Calculated properties

r²SCAN+rVV10 with HSE06 band edges predicts that ruthenium at the germanium position (Ru_Ge) in α-GeSe (optimal growth conditions for doping, Ru at -0.87 eV and Ge at 0 eV on a chemical-potential scale where the pure elements are 0) (remark: the defect may not keep this charge in a larger cell; not checked against measurements) has a formation energy with Fermi level at valence band top (charge +2) of 2.43 eV.
PBE0-D3(BJ)/SMD//B3LYP-D4 predicts that water attack facilitated by H₃PO₄(aq) on the SiN_x model cluster Si(OH)₂F-NHSiH₃ with rupture of the Si–N bond (3 added explicit waters, c(etchant) = 1 mol/L, associative path instead of the lowest path located) (remark: this method missed its lab check; ωB97M-V's Si-N barriers are far below those from measured etch rates) has a Gibbs energy barrier at 25 °C (largest rise from the reactants or any minimum reached first) of 49.1 kJ/mol.
r²SCAN+rVV10 predicts that wurtzite AlN with Sc on 16.7% of the cation sites ((0001) film at -3% biaxial strain, one quasi-random Al40Sc8N48 cell, lowest unconstrained path found for polarization reversal in 48 formula units) has a volume per cation site (at the transition state) of 21.76 Å³, a c/a ratio (at the transition state) of 1.712 and a calculated band gap (at the transition state) of 3.97 eV.
PBEsol on r²SCAN geometries predicts that Sc substituting for Ga at the I2 intrinsic stacking fault on (0001) in GaN in P6₃mc, No. 186 (q = 0) (remark: not checked against measurements) has a segregation energy (on the site nearest the fault plane, negative if bound) of 0.096 eV and a segregation energy (on the lowest site near the fault, negative if bound) of 0.008 eV.
r²SCAN with HSE06 band edges gives a sodium interstitial defect (Naᵢ) in anatase (TiO₂) (Δμi = 0 for all elements, relative to the elemental phases) (remark: a lower state may be missing; not checked against measurements) a formation energy with Fermi level in mid gap of -1.59 eV and a most stable charge with Fermi level in mid gap of 1 e.
r²SCAN+rVV10 gives the etch step NF3(g) → F (on 1 Mg) + NF2 (on 3 Mg and 1 O) (NF3 breaking its N-F bond) on MgO(100) (clean surface) (cell area 1.41 nm²) a F-N distance at the transition state (a bond that the reaction breaks) of 1.87 Å and a lower bound on the transition state's imaginary frequency of 226 cm-1.
rev-vdW-DF2 with HSE06 band edges gives Ce replacing Ge in argutite (germanium dioxide) (atoms exchanged with reservoirs of the pure elements) (remark: not checked against measurements) a formation energy with Fermi level in mid gap of -1.52 eV and a most stable charge with Fermi level in mid gap of 0.00 e.
ωB97M-V//ωB97X-D3(BJ) predicts that the gas-phase dissociation Rh(EtCp)(C2H4)⁺ → Rh(C2H4) + EtCp⁺ (remark: not checked against measurements; a ground state's spin is unsure) has a dissociation energy at 0 K of 4.65 eV.
RPBE//rev-vdW-DF2 gives the reaction CH3N(CH3)CHCHN(CH3)CH3* → CH3N(CH3)CHCN(CH3)CH3* + H* on Co(0001) (remark: not checked against measurements) a reaction energy (each species adsorbed separately) of -0.27 eV.
RPBE on r²SCAN geometries gives Zn on Pt's site at the top of the slip by 1/6[11-2] on (111) in Pt in Fm-3m (remark: not checked against measurements) a segregation energy (on the site nearest the fault plane, negative if bound) of 0.007 eV and a segregation energy (on the lowest site near the fault, negative if bound) of -0.038 eV.
RPBE + Boltzmann transport gives YCu₂Si₂ in I4/mmm, No. 139 (remark: the same calculation in r2SCAN missed its lab check) a phonon-limited resistivity at 295 K (along a) of 10.7 μΩ cm, a phonon-limited resistivity at 295 K (along c) of 10.6 μΩ cm and a phonon-limited resistivity at 295 K (averaged over directions) of 10.7 μΩ cm.
r²SCAN ΔSCF on r²SCAN+rVV10 geometries predicts that a C atom (in C6H14NSi; bonded to 3 H and C; one of 4 alike) of reacted SiH3(NiPr2) (split into C6H14NSi (on Ir and O), 2 × H (on Ir) and OH (with O from the slab, with no bond to the surface)) on (2×2) phase of fcc-site O on Ir(111) at 1/4 ML coverage (at a coverage of 0.98/nm²) (remark: its lab check passed, but had no case like this; other products may be lower) has a core-level C 1s binding energy (from the Fermi level, calibrated to one measured line) of 283.69 eV.
harmonic transition-state theory on rev-vdW-DF2 gives the reaction MoOF4* + AlH3* → AlH3F* + MoOF3* on Mo(110) (remark: this method missed its lab check on barriers; a reactant or product has no intact minimum; further bonds break past the saddle) a log10 of the forward rate constant in s⁻¹ (200 °C, per site at unit coverages) of 8.4, a log10 of the forward rate constant in s⁻¹ (300 °C, per site at unit coverages) of 9.2 and a log10 of the forward rate constant in s⁻¹ (400 °C, per site at unit coverages) of 9.7.
HISS gives N on O's site in amorphous In-Ga-Zn oxide (In:Ga:Zn = 4:1:1) (at an O site originally bonded to In at 2.12 Å, In at 2.15 Å, In at 2.17 Å, In at 2.20 Å) (remark: a learned potential made the glass; not checked against measurements, and a related check on crystals missed; one site in one model) a transition level below conduction band (+1/-1) of 1.15 eV and a transition level above valence band (+1/-1) of 1.83 eV.
DFT (PBEsol) gives fcc Cu Σ11 (332)[11̄0] symmetric tilt grain boundary containing Ru solute (solute concentration at the boundary of 1 atom/1.20 nm²) (remark: only its sign in r2SCAN was checked against measurements) a Rice-Wang change in the work of separation per solute atom (negative if embrittling) (solute at its most stable site on either fracture surface) of 0.11 eV.
CCSD(T)//ωB97X-D3(BJ) predicts that the gas-phase electron-impact dissociative ionization e + WO₂(NH₂) → WO(NH₂)⁺ + O + 2e (remark: not checked against measurements; a ground state's spin is unsure) has a thermochemical threshold energy at 0 K of 15.17 eV.